Simulation summary

According to HSE06 on r2SCAN geometries, an O atom (bonded to 2 In, 1 Ga and 1 Zn; 2.48 Å from the defect) at an O vacancy with one H 2.3 Å away (charge -1; as H on metal; the missing O was bonded to 2 In and 2 Ga; the metals nearest to the vacant site are In at 1.8 Å, Ga at 2.2 Å, In at 2.4 Å, Ga at 2.4 Å and In at 2.8 Å) in amorphous mixed oxide of indium, gallium and zinc in the atomic proportions 3:2:1 (remark: such values missed their lab check; a learned potential made the glass; metals trap two of the electrons, and in HSE06 such forms are almost never as stable as charge +1) has a quadrupole coupling C_Q of ¹⁷O of -3.41 MHz.

According to r2SCAN with semicore states, an O atom (bonded to 1 In and 2 Ga at 1.82 to 2.39 Å) in amorphous InGaO_x (In/Ga = 1/5) (defect-free, melt-quenched sample 5) (remark: such values missed their lab check; a learned potential made the glass) has a quadrupole coupling C_Q of ¹⁷O of 5.13 MHz.

According to LAK on r2SCAN geometries, an O atom (bonded to 1 In, 1 Ga and 1 Zn at 1.83 to 2.10 Å) in amorphous mixed oxide of indium, gallium and zinc in the atomic proportions 2:3:1 (defect-free, melt-quenched sample 5) (remark: such values missed their lab check; a learned potential made the glass) has a quadrupole coupling C_Q of ¹⁷O of 4.35 MHz.

At the LAK on r2SCAN geometries level, an O atom (bonded to 3 In; to 4 In without the defect; 3.73 Å from the defect) at interstitial H (charge -1; as a hydroxyl; nearest metals In at 2.7 Å, In at 2.7 Å, In at 2.9 Å, In at 3.3 Å and In at 3.3 Å) in amorphous InZnO_x (In/Zn = 5/1) (remark: such values missed their lab check; a learned potential made the glass; metals trap two of the electrons, and in HSE06 such forms are almost never as stable as charge +1; includes a lasting rearrangement of the glass) shows a quadrupole coupling C_Q of ¹⁷O of 4.29 MHz.

According to HSE06 on r2SCAN geometries, an O atom (of a hydroxyl; neighbours Zn at 2.10 Å (which has 4 O), Zn at 2.13 Å (4 O), In at 2.19 Å (5 O); H at 0.989 Å; 0.99 Å from the defect) at interstitial H (charge -1; as a hydroxyl; nearest metals Zn at 2.5 Å, Zn at 2.6 Å, Ga at 2.7 Å, In at 2.9 Å and Zn at 3.0 Å) in amorphous In-Ga-Zn oxide (In:Ga:Zn = 1:1:2) (remark: such values missed their lab check; a learned potential made the glass; metals trap two of the electrons, and in HSE06 such forms are almost never as stable as charge +1; includes a lasting rearrangement of the glass) has a quadrupole coupling C_Q of ¹⁷O of -5.15 MHz and a field-gradient asymmetry η of 0.46.

At the LAK on r2SCAN geometries level, an O atom (bonded to 1 Ga and 2 Zn; 3.48 Å from the defect) at an O vacancy (charge 0; the missing O was bonded to 1 Ga and 2 Zn; nearest metals Ga at 1.5 Å, Zn at 1.5 Å, Zn at 1.9 Å, Ga at 3.0 Å and Zn at 3.3 Å) in amorphous GaZnO_x (Ga/Zn = 1/2) (remark: such values missed their lab check; a learned potential made the glass; the sign means little, as η is near 1) shows a quadrupole coupling C_Q of ¹⁷O of 4.22 MHz.

According to LAK on r2SCAN geometries, an O atom (bonded to 1 In and 2 Ga; 3.34 Å from the defect) at interstitial H (charge -1; as H on metal; nearest metals Ga at 1.5 Å, Ga at 2.5 Å, Ga at 3.0 Å, Ga at 3.1 Å and Ga at 3.3 Å) in amorphous InGaO_x (In/Ga = 1/2) (remark: such values missed their lab check; a learned potential made the glass; usually not the lowest form at this charge) has a quadrupole coupling C_Q of ¹⁷O of 5.10 MHz.

According to HSE06 on r2SCAN geometries, an O atom (bonded to 1 In and 3 Zn; 2.62 Å from the defect) at an O vacancy (charge 0; the missing O was bonded to 1 In and 3 Zn; nearest metals Zn at 1.8 Å, Zn at 1.9 Å, In at 2.2 Å, Zn at 2.8 Å and Zn at 3.4 Å) in amorphous In-Zn oxide (In:Zn = 1:3) (remark: such values missed their lab check; a learned potential made the glass) has a quadrupole coupling C_Q of ¹⁷O of -1.68 MHz.